{"formula": "MnNi3Zn2", "sg": "P4/mmm", "case": "Al substituting for Zn, 1 in 8", "xc": "DFT-PBEsol", "density of states within about 0.4 eV of the Fermi level [states/eV per atom]": 0.560, "spin polarisation near the Fermi level [%]": -4.07, "net spin moment of the cell [μB]": 16.9, "largest spin moment on one atom [μB]": 3.315}
{"formula": "Co5GaAl4", "sg": "P4/mmm", "xc": "DFT-r2SCAN", "lattice constant a [Å]": 2.828, "lattice constant c [Å]": 14.13, "density [g/cm³]": 6.940, "mean distance to the nearest neighbour [Å]": 2.447, "shortest distance between two atoms [Å]": 2.445}
{"formula": "Mn2NiAl3 (110)", "sg": "P4/mmm", "case": "t_film = 3.9 Å", "xc": "DFT-PBEsol", "work function [eV]": 4.60}
{"formula": "Mo12NiPtGa2", "sg": "Fm-3", "xc": "DFT-r2SCAN", "density of states within about 0.4 eV of the Fermi level [states/eV per atom]": 0.689, "energy of mixing from Mo6PtGa and Mo6NiGa in the Pm-3 structure [meV/atom]": -1.218}
{"formula": "Sc2Rh5AlB2", "sg": "P4/mbm", "case": "C substitutional on B (CB), substitution level 1/8", "xc": "DFT-HSE06", "remark": "doubtful: it includes the strain energy of another functional's geometry", "substitution energy [eV]": 2.15}
{"formula": "TiRu5Si4", "sg": "P4/mmm", "case": "(101) surface, 11.5 Å film", "xc": "GAM", "remark": "doubtful: it includes the strain energy of another functional's geometry", "surface energy [J/m²]": 3.44}
{"formula": "Hf2Ir (001)", "sg": "I4/mmm", "case": "t_film = 5.2 Å", "xc": "DFT (LDA)", "remark": "doubtful: it includes the strain energy of another functional's geometry", "surface energy [J/m²]": 2.22}
{"formula": "Ba4Ag2N", "sg": "P21/m", "xc": "DFT-PBEsol", "remark": "without LO-TO splitting", "highest zone-center phonon [cm⁻¹]": 356}
{"formula": "Cr2Ta2C3 (001)", "sg": "C2/m", "case": "t_film = 9.7 Å", "xc": "DFT-PBEsol", "magnetic moment [μB per atom]": 0.14}
{"formula": "scheelite-type HfGeO4", "xc": "DD-RSH-CAM", "calculated widest gap near the Fermi level [eV]": 7.617, "calculated gap between filled and empty levels [eV]": 7.617}
{"formula": "Ag3Au5Sn", "sg": "Imm2", "xc": "DFT (LDA)", "density of states within about 0.4 eV of the Fermi level [states/eV per atom]": 0.289}
{"formula": "Zr2PdNi3Al2", "sg": "P3m1", "case": "neutral Ni-on-Al antisite (NiAl) (next to 6 Ni), 32-atom supercell", "xc": "DFT-r2SCAN", "density of states within about 0.4 eV of the Fermi level [states/eV per atom]": 0.593}
{"formula": "ordered Mo0.75W0.25SSe", "sg": "Pm", "xc": "B3PW91", "median energy of the optical transitions [eV]": 5.207}
{"formula": "Zn2In3", "sg": "P4/mbm", "case": "(100) surface, 7.2 Å film", "xc": "r2SCAN+SOC", "surface energy [J/m²]": 0.43}
{"formula": "α-cristobalite BeF2 (001)", "sg": "P41212", "case": "t_film = 8.3 Å", "xc": "SevenNet-l3i5+D3(BJ) (machine-learned potential)", "surface energy [J/m²]": 0.84}
{"formula": "InAl3P2As2", "sg": "P3m1", "case": "neutral Al-on-In antisite, 72-atom cell, from the pure elements", "xc": "DFT-HSE06", "remark": "doubtful: it includes the strain energy of another functional's geometry", "formation energy [eV]": -0.85}